Computed values

Compound & Space group & Case & Functional & Remark & Result & expt. \\
\hline
ZnSc$_2$O$_4$ & R3m, No. 160 & - & DFT-r2SCAN & - & lowest optical phonon at the zone centre (negative if imaginary) 96.61 cm⁻¹; mean electronic relative permittivity 4.146; long-wavelength refractive index (mean over directions) 2.036; birefringence (extraordinary less ordinary index) -0.049 & - \\
Zn$_3$SSe$_2$ & I$\bar{4}$m2, No. 119 & - & Stillinger-Weber (force field) & - & lowest optical phonon at the zone centre (negative if imaginary) 94.75 cm⁻¹ & - \\
PtTe$_2$ (platinum ditelluride) & Fd$\bar{3}$m, No. 227 & - & DFT-PBEsol & - & lowest optical phonon at the zone centre (negative if imaginary) 49.13 cm⁻¹ & - \\
Cu$_{2}$CdTiS$_{2}$Se$_{2}$ & Fmm2, no. 42 & - & DFT-r2SCAN & - & lowest optical phonon at the zone centre (negative if imaginary) 54.09 cm⁻¹ & - \\
NbAgNa$_2$O$_4$ & I$\bar{4}$2m, No. 121 & - & DFT-PBEsol & - & lowest optical phonon at the zone centre (negative if imaginary) 46.04 cm⁻¹; mean electronic relative permittivity 3.446; long-wavelength refractive index (mean over directions) 1.856; birefringence (extraordinary less ordinary index) -0.243 & - \\
BaZnCd & C2/m & - & PET-OMat-S (machine-learned potential) & - & lowest optical phonon at the zone centre (negative if imaginary) 33.89 cm⁻¹ & - \\
Na2TeF6 & P-31m & - & LDA+U & - & lowest optical phonon at the zone centre (negative if imaginary) -54.71 cm⁻¹ & - \\
GaHf$_2$N & P6$_3$/mmc, No. 194 & - & DFT-PBEsol & - & lowest optical phonon at the zone centre (negative if imaginary) 57.68 cm⁻¹ & - \\
Ge$_4$Sn$_2$S$_4$TeSe & Cm, No. 8 & -1.5% biaxial strain in the (001) plane, other dimensions held & PET-MAD-S 1.6 (machine-learned potential) & doubtful: it relaxed to a cell whose proportions differ from the given one's by over 8% & lowest optical phonon at the zone centre (negative if imaginary) 44.59 cm⁻¹ & - \\
NiK$_4$Sb$_2$S$_8$ & P$\bar{1}$, No. 2 & on the lattice of K4NiP2S8 & DFT-PBEsol & - & lowest optical phonon at the zone centre (negative if imaginary) 33.01 cm⁻¹ & - \\
Hf$_2$InC (hafnium indium carbide) & R$\bar{3}$m, No. 166 & - & DFT-PBEsol & - & lowest optical phonon at the zone centre (negative if imaginary) 83.64 cm⁻¹ & - \\
Ru4S3OCl4 & P3m1 & - & r2SCAN+rVV10 & doubtful & lowest optical phonon at the zone centre (negative if imaginary) 40.77 cm⁻¹ & - \\
ZnAg$_2$SiS$_2$Te$_2$ & C2, No. 5 & - & DFT-PBEsol & - & lowest optical phonon at the zone centre (negative if imaginary) 41.97 cm⁻¹ & - \\
Ga$_4$NP$_2$Sb & P3m1, No. 156 & - & PET-OMat-S (machine-learned potential) & - & lowest optical phonon at the zone centre (negative if imaginary) 42.14 cm⁻¹ & - \\
hcp Ag & P63/mmc & -2% biaxial strain in the (11-20) plane & DFT-PBEsol & - & lowest optical phonon at the zone centre (negative if imaginary) 70.23 cm⁻¹ & - \\
Sb2O5 & Fdd2 & +2% biaxial strain in the (001) plane, other dimensions held & DFT-r2SCAN & - & lowest optical phonon at the zone centre (negative if imaginary) 79.02 cm⁻¹; mean electronic relative permittivity 3.978; long-wavelength refractive index (mean over directions) 1.994 & unstrained Sb2O5 (phase not stated): refractive index 2 (mean index) \\